## CuAuSrSi₂ (I4̄m2), Zn replacing Cu (Zn(Cu)), 1 in every 5 substituted
PET-OMat-S (machine-learned potential) results
energy of substitution: -0.10 eV

## TaTiC₂ (P4mm), Zr replacing Ta (Zr(Ta)) (site 3 of 3), 1 in every 12 substituted
PBEsol results
density of states N(E) averaged over approximately EF ± 0.4 eV: 0.283 states/eV per atom

## MoHfGe(001) (Pnma), film thickness 12.4 Å
r2SCAN+SOC results
remark: doubtful: it includes the strain energy of another functional's geometry
E_surf: 2.30 J/m²

## ZrAgAl (I4mm)
EAM (force field) results
bulk modulus K: 82 GPa